Computed values

Compound; Theory; V/N [Å³/atom]
alpha-sodium cobalt oxide; PET-MAD-S 1.6 (machine-learned potential); 9